Calculated properties

rock-salt BaO (space group Fm-3m) by DFT-PBEsol → calculated density 6.081 g/cm3, ⟨d_NN⟩ 2.756 Å, a 5.512 Å, average nearest-neighbor distance at the 6-coordinate Ba site 2.756 Å; vs experiment: density = 6.09 g/cm³ (halite, calculated from molar volume), a = 5.523 Å (face-centred cubic)
LiIS3 (space group P6_3) by DFT-PBEsol → calculated direct gap E_g,dir 1.833 eV